First-principles data

| Compound | Symmetry | Case | Theory | Remark | Result |
|---|---|---|---|---|---|
| tetragonal CaGa<sub>3</sub>Al | I4mm, No. 107 | (100) surface plane, 13.0 Å thin film | HSE | doubtful: it includes the strain energy of another functional's geometry | surface formation energy 0.70 J/m^2 |
| tetragonal Cd<sub>2</sub>OTe | I-42d, No. 122 | (110) surface plane, 6.1 Å thin film | TM | - | ionization potential 5.25 eV |
| orthorhombic Cs<sub>2</sub>CaI<sub>3</sub>Cl | Immm, No. 71 | - | r²SCAN | doubtful: the cell and its end members may not have kept one structure | ΔH<sub>mix</sub> relative to Cs<sub>2</sub>CaI<sub>4</sub> (I4/mmm) and Cs<sub>2</sub>CaCl<sub>4</sub> (I4/mmm) -16.54 meV/atom |
| CaAg2 | Imma | - | DFT-LDA | - | density of states within about 0.4 eV of the Fermi energy 0.413 states/eV per atom |